Calculated properties

1. Ir<sub>6</sub>AgRh (No. 123): optB88-vdW ΔE<sub>f</sub> 0.20 eV per atom
2. MgTe (No. 136), -1% uniaxial strain along [100]: HSE06 onset energy of strong light absorption (abs. coeff. 10/μm) 4.195 eV, reflectance R at λ = 589 nm 15.67 %, optical constant n at 589 nm 2.311, k (589 nm) 0.000, optical constant n at 193 nm 2.166, k (193 nm) 2.129